Simulation summary

(100) CuSbS₂ surface [Pmn2₁], 3.9 Å film
functional: PBE
remark: doubtful: it includes the strain energy of another functional's geometry
specific surface energy: 0.07 J m⁻²

(001) B1 ZnO surface, 10.7 Å film
functional: LDA
remark: doubtful: it includes the strain energy of another functional's geometry
specific surface energy: 0.99 J m⁻²

(112̄0) GeSiCSn surface [R3m], 5.7 Å film
functional: PBE
specific surface energy: 1.07 J m⁻²

(101̄0) HfMnGe surface [P6̄2m], 5.7 Å film
functional: PBEsol
specific surface energy: 2.48 J m⁻²

(101̄0) In₃Al₃P₃Sb₂As surface [P31m], 6.3 Å film
functional: r2SCAN
specific surface energy: 0.49 J m⁻²

(110) VAu₄ surface [I4/m], 13.8 Å film
functional: SevenNet-l3i5 (machine-learned potential)
specific surface energy: 0.85 J m⁻²

(110) B2 VFe surface, 8.0 Å film
functional: r2SCAN
remark: doubtful: it includes the strain energy of another functional's geometry
specific surface energy: 2.55 J m⁻²

(100) ordered Hf₀.₅Zr₀.₅O₂ surface [I4̄m2], 8.0 Å film
functional: vdW-DF-C09
remark: doubtful: it includes the strain energy of another functional's geometry
specific surface energy: 1.22 J m⁻²

(112̄0) ordered Al₀.₅Ga₀.₅N surface [P3m1], 6.3 Å film
functional: PBE
specific surface energy: 1.88 J m⁻²

Ni [Fm-3m], (111) surface, 4.0 Å film
functional: PBE
remark: doubtful: it includes the strain energy of another functional's geometry
specific surface energy: 1.92 J m⁻²
experimental value: Ni (Fm-3m): mean surface energy 1.86 J/m²

(112̄0) ordered Mg₀.₇₅Zn₀.₂₅O surface [R3̄m], 7.6 Å film
functional: MACE-MPA-0 (machine-learned potential)
specific surface energy: 1.87 J m⁻²

Cu2Al3 [P-3m1], (10-10) surface, 14.4 Å film
functional: LDA
specific surface energy: 1.71 J m⁻²

(112̄0) ordered Ga₀.₆Al₀.₄As₀.₄Sb₀.₆ surface [R3m], 4.3 Å film
functional: PET-MAD-S 1.6 (machine-learned potential)
specific surface energy: 0.53 J m⁻²

(001) B1 LiCl surface, 5.1 Å film
functional: PBE+D3(BJ)
specific surface energy: 0.37 J m⁻²

(010) W₂C surface [Pbcn], 9.1 Å film
functional: PBEsol
specific surface energy: 3.51 J m⁻²

(010) ZrTaMo surface [Cmmm], 20.8 Å film
functional: RPBE
remark: doubtful: it includes the strain energy of another functional's geometry
specific surface energy: 1.68 J m⁻²